Computed values

[GGA-PBEsol] IrCoAl2 (I4/mmm): volumetric mass density = 10.12 g cm⁻³, mean NN distance = 2.530 Å, a-axis length = 4.131 Å, c-axis length = 11.74 Å, average distance from the Ir site to its 8 nearest neighbors = 2.533 Å
[GGA-PBE] Ge3Si4 (C2/m): volumetric mass density = 3.943 g cm⁻³, mean NN distance = 2.513 Å, a-axis length = 13.48 Å, lattice parameter b = 3.612 Å, c-axis length = 6.234 Å, interaxial angle β in the conventional cell = 113.6 °